- monoclinic Cs3YP2O8 in P21, monoclinic, F replacing O (F_O), Wyckoff position 2a at (0.43, 0.32, 0.99), chemical potentials most favourable to the defect: r²SCAN with HSE06 band edges E_form at the VBM (q = +1) -2.60 eV, E_form at the VBM (q = -1) 5.68 eV
- tetragonal TiZnN2(102) surface in I-42d, tetragonal, top layer TiZnN2, then TiZnN2: r2SCAN meta-GGA perpendicular relaxation of the outermost titanium atoms away from the slab's central plane 0.00 Å, perpendicular relaxation of the outermost zinc atoms away from the slab's central plane -0.29 Å
- orthorhombic AgAsF7(001) surface in Pnma, orthorhombic, top layer 2 F (out of AsF2), then F, As (out of AsF2) and F, from the bulk band edges: r2SCAN meta-GGA E_vac − E_CBM 8.80 eV
- trigonal ordered Mg0.5Zn0.5O in P3m1, trigonal, vacant Zn site (Va_Zn), at the defect's most favorable μ limit: r²SCAN with HSE06 band edges (remark: further charges may be stable) formation energy with the Fermi level at midgap 3.63 eV
- face-centered cubic Sr(110) surface, top layer Sr, then Sr: r2SCAN meta-GGA mean tensile surface stress (τ_11 + τ_22)/2 0.2 N/m
- ZnTe(100) surface, top layer half a plane of Zn, then Te, from the bulk band edges: r²SCAN+rVV10 E_vac − E_CBM 3.32 eV [observed: ZnTe (F-43m): electron affinity = 3.5 eV (300 K)]
- Sr2GeO4 in Fddd, Cl on O's site: HSE06 hybrid DFT (+1/-1) transition level above the valence band 4.14 eV, (+1/-1) transition level below the conduction band 1.09 eV
- monoclinic Cd3As2O8 in P21/c, monoclinic, vacant O site (Va_O), 4e site at (0.12, 0.56, 0.11), most favorable growth conditions for the defect: r²SCAN with HSE06 band edges (remark: further charges may be stable) formation energy with the Fermi level at midgap -0.33 eV
- hexagonal Nb3Te4 in P63/m, hexagonal, dilute limit of Al doping: r²SCAN+rVV10 (remark: it replaces Nb; with a chemical potential of -0.65 eV for the replaced atom) impurity solution energy relative to its pure element 0.85 eV
- rhombohedral DyNaSe2 in R-3m, rhombohedral, As replacing Se (As_Se), at the defect's most favorable μ limit: r²SCAN+rVV10 with HSE06 band edges (remark: further charges may be stable) formation energy with the Fermi level at midgap 0.86 eV
- L10 CoPt in P4/mmm, dilute Mn solute: r2SCAN meta-GGA (remark: it replaces Co) ΔH_soln (at solute saturation) 0.35 eV, solute misfit volume 3.4 Å³ per solute atom, solute magnetic moment 3.9 Bohr magnetons
- tetragonal Sn3Eu5H(101) surface in I4/mcm, tetragonal, top layer half a plane of Eu, then half a plane of SnH, half a plane of Eu, Sn and Eu: r2SCAN meta-GGA perpendicular relaxation of the outermost europium atoms away from the slab's central plane -0.07 Å